Calculated properties

Calculations on Sn on Cd's site in Mg3CdTe4 (P-43m) (an ordered alloy) with r2SCAN+rVV10 yield a tin Bader net charge at a total defect charge of +2 of 0.89 e, a tin Bader net charge at a total defect charge of +1 of 0.77 e and a tin Bader net charge at a total defect charge of 0 of 0.71 e. Calculations on a Sn substitutional on P in Al3InP4 (#215) (an ordered alloy) with DFT-r2SCAN yield a tin Bader net charge at a total defect charge of 0 of -1.48 e and a tin Bader net charge at a total defect charge of -1 of -1.67 e.